Calculated properties

Ir4Ni3W2 (C2/m)
functional: DFT-r2SCAN
average partial charge on tungsten by Bader partitioning: 1.19 e
average partial charge on nickel by Bader partitioning: 0.04 e
average partial charge on iridium by Bader partitioning: -0.63 e

CoF5Zn (P21/c)
functional: r²SCAN+U
volume per atom: 11.9 Å³ per atom

CuMnTe3 (P-1)
functional: DFT-r2SCAN
nearest-neighbour Cu–Te distance: 2.59 Å
nearest-neighbour Mn–Te distance: 2.68 Å

Al12Mg16V (R3m)
functional: DFT-r2SCAN
V-3d N(EF) per eV per V atom: 1.00
Al-3p N(EF) per eV per Al atom: 0.28